First-principles data

- bilayer of α-In2Se3 (fourfold side up) on α-In2Se3 (fourfold side down) with its upper layer shifted 1/6 of the cell's long diagonal from AbBcA AcBbA stacking, at +4% biaxial strain, sites lettered from the bottom, anions in capitals, AbBcA BaCcB is at 1/3: r2SCAN+rVV10 (remark: not checked against measurements) relative energy ΔE (reference: AbBcA BaCcB stacking) 75.99 meV per unit cell, interlayer distance between facing atomic planes 3.325 angstrom, electrostatic potential of the top vacuum region relative to the bottom one 24.3 mV